Computed values

At the PBEsol + Landauer transport level, Cl segregated at the fcc Rh Σ5 (310)[001] symmetric tilt GB (substituted for Rh, areal solute concentration 1.09 atoms/nm²) (remark: the same calculation in r2SCAN missed its lab check on pure metals' clean boundaries; the solute changed the boundary's structure; may not be converged) shows a specific resistance added to the clean boundary's of -0.024 fΩ m², a specific resistance of 0.520 fΩ m², a mean electron reflection probability of 55.0 % and a Landauer conductance per area of 1.058 ×10¹⁵ S/m².
According to HSE06, Y-substituted ZrO₂ in the tetragonal P42/nmc structure (12.5% of cation sites, filled layer by layer in adjacent planes normal to the polar phase's c axis) with charge-balancing vacancies on 3.12% of the O sublattice (fully relaxed Zr₂₈Y₄O₆₂ supercell) (remark: the tetragonal cell is distorted, and is tetragonal only on average; the cell is held, and may deform if free) has a mean optical permittivity of 4.57.
According to PBEsol, a Ga–vacancy defect pair (Ga_B–V_B) in c-BN (in the lowest-lying minimum on its diffusion path) (remark: not checked against measurements) has a relaxation volume (charge -3, Fermi level at the valence band top) of 12.8 Å³ and a relaxation volume (charge -3, Fermi level at the conduction band bottom) of 11.5 Å³.
At the r2SCAN+rVV10 level, AlN (wurtzite) ((0001) film strained biaxially by -1%, no domain walls) (remark: not checked against measurements) shows a piezoelectric constant d33,f of a clamped film (along its normal) of 3.23 pm/V.
At the scalar-relativistic PBE0 level, an isolated neutral He–Cd atom pair (lowest electronic state found, relative to the separated-atom limit) (remark: not checked against measurements) shows an interaction energy (0.07 Å apart) of 11191.8 eV, an interaction energy (0.1 Å apart) of 6494.0 eV, an interaction energy (0.125 Å apart) of 4479.8 eV, an interaction energy (0.15 Å apart) of 3254.4 eV, an interaction energy (0.2 Å apart) of 1926.8 eV and an interaction energy (0.25 Å apart) of 1253.1 eV.
According to HSE06, La replacing Li (La_Li) in ferroelectric LiNbO₃ (atoms exchanged with reservoirs of the pure elements) (remark: a hybrid suits this metal reservoir poorly; not checked against measurements) has a formation energy with Fermi level in mid gap of -3.90 eV, a most stable charge with Fermi level in mid gap of 2 e, a formation energy with Fermi level at valence band top (charge +3) of -9.85 eV, a formation energy with Fermi level at valence band top (charge +2) of -9.13 eV and a formation energy with Fermi level at valence band top (charge +1) of -4.78 eV.
At the r2SCAN+rVV10 level, a free-standing (001) film of 6 cation layers cut from anatase (I41/amd) TiO2 (2×2 cell, with 3 HF taken up on each face per 57 Å² cell) (remark: not checked against measurements; sensitive to the arrangement of H; the k-mesh can miss a band edge) shows an ionisation energy (mean of both faces) of 7.79 eV, an electron affinity (mean of both faces) of 5.21 eV and a calculated band gap (counting any surface states) of 2.58 eV.
At the r2SCAN+rVV10//rev-vdW-DF2 level, HI on the Al/Ni-terminated (110) surface of NiAl at an initial I coverage of 4.3 atoms nm⁻² (lateral cell area: 0.94 nm²) (remark: the same calculation in rev-vdW-DF2 missed its lab check on clean surfaces) shows an adsorption energy (negative if bound) of -0.27 eV.
At the r2SCAN level, an O atom (bonded to 4 Zn; 2.53 Å from the defect) at interstitial H (charge -1; as H on metal; nearest metals Ga at 1.6 Å, Zn at 2.0 Å, Zn at 2.1 Å, Zn at 3.2 Å and Zn at 3.3 Å) in amorphous mixed oxide of indium, gallium and zinc in the atomic proportions 1:3:6 (remark: not checked against measurements; a learned potential made the glass; usually not the lowest form at this charge; without the cell's charged background, about 0.2 eV higher per unit of positive charge; with the core hole its sign may differ) shows an initial-state O 1s binding-energy shift (relative to its element's mean in the defect-free film) of -0.35 eV and an initial-state O 1s binding-energy shift (relative to the same atom without the defect) of -0.40 eV.
According to ωB97M-V/SMD//B3LYP-D4, the first transition state in the aqueous cleavage of the Si-O bond of SiF3-OSi(OH)3 (a cluster model of SiO2) by water (helped by F⁻) (3 further explicit waters, etchant at 1 mol/L, associative path; at this point: Si-O forms and 2 H transfers) has a Si-O Wiberg bond order (bond to the leaving group) of 0.79, an intrinsic atomic orbital charge on the central Si of 2.11 e, an intrinsic atomic orbital charge on the leaving O of -1.02 e and a Si-O Wiberg bond order (forming bond) of 0.12.
According to rev-vdW-DF2, OH adsorbed on Si/Ti-terminated Ti5Si3(0001) (remark: the program warned about an electronic state) has a shortest bond from adsorbate O to surface Ti of 2.12 Å and a O-H bond length within the adsorbate of 0.97 Å.
At the PBEsol level, rhombohedral Ba₂N (R-3m, No. 166) (r²SCAN geometry) (remark: without dispersion, so weakly bound layers or chains may lie too far apart) shows a ballistic conductance per area (across the (0001) plane) of 0.101 ×10¹⁵ S/m², a ballistic conductance per area (across the (10-10) plane) of 0.265 ×10¹⁵ S/m², a ballistic conductance per area (across the (11-20) plane) of 0.276 ×10¹⁵ S/m² and a ballistic conductance per area (across the (10-11) plane) of 0.263 ×10¹⁵ S/m².
According to r2SCAN+rVV10, one N2 molecule in organosilicate glass (SiCOH) with two methyl groups to three Si (modelled as Si27C18O45H54) (at one cell's bottleneck, centred 1.9 Å from the nearest atom of the undisturbed glass, closest contact N to H 2.29 Å) (remark: the glass is a bond-switching model) has a length of the hop over the barrier of 8.6 Å, a largest net move of an atom of the glass in the hop over the barrier of 0.4 Å, a barrier of that single hop from its shallower side (at coarser settings) of 0.69 eV and a barrier of that single hop from its deeper side (at coarser settings) of 0.73 eV.
According to rev-vdW-DF2, the reaction CHCHC* → CHCC* + H* on Al-terminated Al3Ti(110) (remark: not checked against measurements) has a reaction energy (each species adsorbed separately) of 0.25 eV.
At the ωB97M-V//ωB97X-D3(BJ) level, the reactant complex of the gas-phase protolysis MoH2Cp2 + HI → MoHCp2I + H2 (S = 0) (remark: not checked against measurements) shows an enthalpy at 298 K relative to the separated reactants of -27.5 kJ/mol.
According to rev-vdW-DF2, an ordered monolayer of the thiol C2H6S (R-SH → RS* + H*, R = ethyl, H* on a surface anion) on bare monoclinic HfO2(001) (2.53 molecules per nm², 2 per cell) (remark: this kind of calculation missed its lab check; such changes were mostly too negative) has a change in work function on coating (the step in the vacuum level, with no band bending) of -0.89 eV.
According to ωB97M-V/SMD//B3LYP-D4, the Si-N cleavage reaction in silicon nitride wet etching by aqueous OH⁻ (model cluster Si(NH₂)(OH)₂-NHSiH₃) (with 3 extra explicit water molecules and 1 M etchant, via an associative route) (remark: this method missed its lab check) has a Gibbs energy of the reactant complex relative to the separated reactants (25 °C) of 1.3 kJ/mol, a Gibbs energy of the first transition state relative to the separated reactants (Si-O forms, 25 °C) of 44.7 kJ/mol, a Gibbs energy of the first intermediate relative to the separated reactants (adduct, 25 °C) of 17.7 kJ/mol, a Gibbs energy of the second transition state relative to the separated reactants (H transfer, 25 °C) of 37.7 kJ/mol, a Gibbs energy of the second intermediate relative to the separated reactants (adduct, 25 °C) of 7.6 kJ/mol and a Gibbs energy of the third transition state relative to the separated reactants (H transfer, 25 °C) of 7.6 kJ/mol.
At the PBE0-D3(BJ) on r2SCAN+rVV10 geometries level, one Ne atom in amorphous SiO2 of ordinary density, built by bond switching (at one cell's bottleneck, in a ring of 7 Si and 7 O atoms, centred 2.39 Å from the nearest atom of the undisturbed glass, closest contact Ne to O 2.49 Å) (remark: the same calculation in r2SCAN+rVV10 missed its lab check on average over such films; the glass is a bond-switching model; the top is approximate, as no saddle converged) shows a barrier to permeation (highest point of the easiest path through the glass, relative to the free gas) of 0.26 eV and a barrier to diffusion (highest point of the easiest path through the glass, relative to the lowest site) of 0.32 eV.
According to r2SCAN, a substitutional Cu impurity (Cu_Si) in Si (most favourable atomic arrangement for each defect charge) (remark: the spin is unsure) has a lowest principal value of the elastic dipole (positive if it expands the crystal) (charge +1, Fermi level at the valence band top) of -6.6 eV, a middle principal value of the elastic dipole (positive if it expands the crystal) (charge +1, Fermi level at the valence band top) of -6.6 eV and a highest principal value of the elastic dipole (positive if it expands the crystal) (charge +1, Fermi level at the valence band top) of 7.0 eV.
At the r2SCAN + Boltzmann transport with a constant mean free path level, rock-salt YSe (Fm-3m) (r2SCAN structure) (remark: not checked against measurements; the lattice has imaginary phonons at 295 K in one or more functionals) shows a transverse orbital magnetoresistance Δρ/ρ (averaged over three axes, with field times mean free path at 100 T nm) of 0.69 %, a transverse orbital magnetoresistance Δρ/ρ (averaged over three axes, with field times mean free path at 1000 T nm) of 12 %, a longitudinal orbital magnetoresistance Δρ/ρ (averaged over three axes, with field times mean free path at 100 T nm) of 0.33 % and a longitudinal orbital magnetoresistance Δρ/ρ (averaged over three axes, with field times mean free path at 1000 T nm) of 2.8 %.
At the harmonic transition-state theory on RPBE//rev-vdW-DF2 level, SiHCl₃* dissociation to SiCl₃* and H* on the Ni/Si-terminated NiSi(111) surface with 2.6 preadsorbed Si atoms per nm² (lateral cell area: 1.16 nm²) (remark: may be too fast, as any rise to the separated fragments isn't counted; the reactant is unbound in this method, so this means little) shows a log10 of the forward rate constant in s⁻¹ (200 °C) of 4.3, a log10 of the forward rate constant in s⁻¹ (300 °C) of 5.6 and a log10 of the forward rate constant in s⁻¹ (400 °C) of 6.5.
At the optB88-vdW//rev-vdW-DF2 level, the reaction SiBrCl2* → SiCl2* + Br* on Si-terminated C54-TiSi2(111) (remark: not checked against measurements) shows a reaction energy (each species adsorbed separately) of 0.01 eV.
According to ωB97M-V//ωB97X-D3(BJ), the gas-phase dissociation c-C5F10 → C5F9 (SMILES F[C]1C(F)(F)C(F)(F)C(F)(F)C1(F)F) + F (parent molecule: decafluorocyclopentane) (remark: not checked against measurements) has a bond dissociation energy at 0 K of 4.77 eV.
At the B3LYP-D4/C-PCM level, the wet-etch step in which aqueous F⁻ breaks the In-O bond of the In₂O₃ cluster model InF₂(H₂O)-OIn(OH)₂(H₂O) (3 additional explicit water molecules, 1 M etchant, pathway in which the metal first binds the incoming group) (remark: this method missed its lab check; the metal has fewer neighbors than in many solids, so may react far more easily than its film; the metal may hold too few waters; ωB97M-V's barriers on metals are below measured ones; forms with a further bridge, which can be much lower, were left out) shows a Gibbs energy rise at 25 °C (between the two points that set ωB97M-V's barrier) of 50.5 kJ/mol.